First-principles data

With HISS, we obtain for Fe6AlGaSi4 in P6/mmm (remark: doubtful: it includes the strain energy of another functional's geometry) a mixing energy relative to Fe3GaSi2 and Fe3AlSi2 in the P6/mmm structure of -0.840 meV/atom. With r2SCANh, we obtain for a Sr atom occupying a K lattice site (SrK) (6-fold site) in K2NaBP2 in C2/m (1 in 12) a theoretical HOMO-LUMO gap of 0.000 eV, a total spin moment per cell of 1 μB and a maximum atom-resolved spin moment of 0.061 μB. With DFT (PBEsol), we obtain for the (001) surface of RuNi4 in Immm (6.2 Å film) a DOS near EF (about ±0.2 eV) of 1.258 states/eV per atom. With r2SCAN+SOC, we obtain for an AuPd2InSn2(10-10) slab in P-3m1 (4.0 Å film) (remark: doubtful: it includes the strain energy of another functional's geometry) a specific surface energy of 0.6 J m-2. With r2SCAN-L, we obtain for a vanadium atom occupying a Ti lattice site in Ti2Ir6B in Fm-3m (1 in 8) a DOS near EF (about ±0.4 eV) of 0.519 states/eV per atom. With r2SCAN meta-GGA, we obtain for a neutral Sb-on-As antisite defect (SbAs) (site 2 of 2) in In8PAs6Sb in Fmm2 (32-atom cell, from the pure elements) a ΔEf of 0.5 eV. Calculations on Mg substituting for Ti (13-fold site) in Ti3FeIr2 in P4/mmm (16.7% Mg) with DFT (PBEsol) yield a DOS near EF (about ±0.4 eV) of 0.665 states/eV per atom. With HSE12s, we obtain for a Zr3W3N4(100) slab in C2 (3.9 Å film) (remark: doubtful: it includes the strain energy of another functional's geometry) a specific surface energy of 2.3 J m-2. With r2SCAN meta-GGA, we obtain for Mg3Ag4Al in R-3m a DOS near EF (about ±0.4 eV) of 0.251 states/eV per atom. Calculations on a H atom occupying an O lattice site (HO) (site 1 of 2) in Rh2O3(II)-type Al2O3 (1 in 24) with DFT (PBEsol) yield a total spin moment per cell of 1 μB and a maximum atom-resolved spin moment of 0.066 μB. With HSE06 hybrid DFT, we obtain for a film, in (110) orientation, of Sr2PdAg (about 13 Å thick, with Cu for the outermost Ag) an E_vac − EF of 2.4 eV. With HSE06+D3(BJ), we obtain for a freestanding sheet of SnPtS3Se in Cm (3 layers) a theoretical VBM–CBM gap of 1.9 eV. Calculations on an O atom occupying a N lattice site (ON) in Hf2CN in I4_1/amd (1 in 8) with r2SCAN meta-GGA yield a cell parameter a of 4.577 angstrom, a lattice parameter c of 9.214 angstrom, an average of the 6 shortest interatomic distances from the doping site of 2.362 angstrom and a relative change in mean atomic volume of 0.122 %. Calculations on a neutral vacancy on the As sublattice (VAs) (site 4 of 5) in Al8PAs5Sb2 in Cm (32-atom cell, from the pure elements) with HSE06 hybrid DFT (remark: doubtful: it includes the strain energy of another functional's geometry) yield a ΔEf of 4.1 eV. Calculations on a film, in (001) orientation, of Ca3Mg2In2 (about 10 Å thick (on the ordered crystal's own axes)) with HSEsol yield a theoretical VBM–CBM gap of 0.0 eV. With GW (G0W0 from r2SCAN), we obtain for a Mg atom occupying a Sr lattice site (MgSr) (8-fold site) in Sr3WO6 in P2_1/c (8.33% Mg) a theoretical largest Eg near the Fermi energy of 5.041 eV and a theoretical HOMO-LUMO gap of 5.041 eV. Calculations on a (10-11) film of CoPt4 (about 7 Å thick ({733} on the underlying cubic axes), with Ni for the outermost Pt) with HSE06 hybrid DFT yield a total magnetic moment per atom of 0.9 μB/atom. Calculations on a SrAg2Te2(11-20) slab in P-3m1 (9.3 Å film) with HSE06 hybrid DFT yield a conduction band minimum below the vacuum level of 2.9 eV. With HSE06 hybrid DFT, we obtain for a Sc4Au2CuGa(11-20) slab in R-3m (7.0 Å film) a theoretical VBM–CBM gap of 0.0 eV. With DFT-LDA, we obtain for Ti2RuFe2IrGa2 in P-4m2 a DOS near EF (about ±0.4 eV) of 0.834 states/eV per atom, a spin polarization near EF of -8.34 % and a maximum atom-resolved spin moment of 0.141 μB. With r2SCAN+SOC, we obtain for a Mg5In4Al(101) slab in P4/mmm (9.4 Å film) an E_vac − EF of 3.9 eV. Calculations on a neutral vacancy on the Ca sublattice (VCa) in CaPb3 in Pm-3m (32-atom cell, Ca-rich) with DFT (PBEsol) yield a ΔEf of 2.0 eV. Calculations on PdNi3Se6 in R3 with BEEF-vdW yield a DOS near EF (about ±0.4 eV) of 0.588 states/eV per atom. With DFT (PBEsol), we obtain for hexagonal SrNiO3 an effective mass of electrons of 1.22 m₀. Calculations on neutral interstitial F (F_i) in Al8PAs3Sb4 in C2 (32-atom cell, from the pure elements) with DFT-LDA (remark: doubtful: it includes the strain energy of another functional's geometry) yield a ΔEf of -3.3 eV. Calculations on a neutral La-on-Sr antisite defect (LaSr) in SrLaSi3 in Cmcm (30-atom cell) with BLYP yield a DOS near EF (about ±0.4 eV) of 0.576 states/eV per atom. Calculations on the (11-20) surface of KZnP in P63/mmc (4.0 Å film) with r2SCAN meta-GGA yield an ionisation energy of 3.2 eV. With HSE06 hybrid DFT, we obtain for Ge substituting for Si (site 1 of 3) in SnSi7C8 in Fmm2 (1 in 14) a theoretical largest Eg near the Fermi energy of 2.124 eV and a theoretical HOMO-LUMO gap of 2.124 eV. Calculations on a freestanding sheet of HfZrSeTe3 in Cm (2 layers) with rVV10 yield a cleavage energy of 0.4 J m-2. Calculations on Ca2AgIn5 in I4/mmm with r2SCAN meta-GGA yield a cell parameter a of 6.510 angstrom and a lattice parameter c of 9.326 angstrom. With HSEsol, we obtain for MoNi2 in P6/mmm a DOS near EF (about ±0.4 eV) of 0.629 states/eV per atom. With MACE-MPA-0 (machine-learned potential), we obtain for Mn4PAs3 in Pm a volume of 14 A^3/atom.